Calculated properties

| crystal | space group | system | theory | remark | formation energy [eV] |
|---|---|---|---|---|---|
| monoclinic Al2As2BaSr | Pm | neutral Al vacancy defect (site 1 of 2), 24-atom simulation cell, with respect to the elemental phases | PBEsol | doubtful | -0.24 |
| tetragonal BaHfO2S | P4mm | neutral interstitial Hf, 30-atom simulation cell, with respect to the elemental phases | PBE | doubtful: it includes the strain energy of another functional's geometry | 3.30 |
| trigonal MoS2Se2Ta | P3m1 | neutral Ta vacancy defect, 24-atom simulation cell, with respect to the elemental phases | PBE+D3(BJ) | - | 4.38 |
| monoclinic IrNi2PtSi4 | Pm | neutral Ni vacancy defect (site 1 of 2), 32-atom simulation cell, with respect to the elemental phases | r2SCAN | doubtful: it includes the strain energy of another functional's geometry | 2.08 |